Simulation summary

V<sub>2</sub>O<sub>3</sub>F in Amm2 was studied in r2SCAN+U fit to orders, where its magnon stiffness by total-energy mapping analysis equals 169 meV Å².
Within r2SCAN+U fit to orders, CrMoO<sub>4</sub> (chromium molybdenum oxide) in Cmmm (transition: Curie) is found to have a magnon stiffness by total-energy mapping analysis of 136 meV Å².